DFT results

## Co6NiTa2Si2 [P3m1]
MACE-MPA-0 (machine-learned potential) results
ΔH_f: -0.27 eV atom⁻¹

## GeSeTi [P4/nmm, no. 129], +0.5% uniaxial strain along [100]
BEEF-vdW results
energy difference ΔE with respect to the unstrained lattice: 0.209 meV per atom
uniaxial stress (tension positive): 0.848 GPa

## SbGa3P2As2 [R3m]
DFT (r2SCAN) results
ΔH_f: -0.19 eV atom⁻¹

## LaAu3O4 [Pm-3n]
DFT (r2SCAN) results
volume: 14.7 Å³ per atom